HSE06 run on La3Au8Al3 (P-1), neutral Al vacancy (5-fold site), 28-atom cell finished: DOS within ~0.4 eV of E_F = 0.438 states/eV per atom
HISS run on ZrWMo2S8 (P3m1), Bi substituting for Zr, 1 in 4 finished: DOS within ~0.4 eV of E_F = 0.097 states/eV per atom
rMS-RPBEl run on cubic ZrIrNiAl (F-43m), Tl atom occupying an Al lattice site (Tl_{Al}), on 1 of 8 sublattice sites finished: DOS within ~0.4 eV of E_F = 0.657 states/eV per atom
r2SCAN run on tetragonal LaYP2 (P4/mmm), neutral P vacancy (V_{P}) (next to 2 La and 4 Y), supercell of 32 atoms finished: DOS within ~0.4 eV of E_F = 0.241 states/eV per atom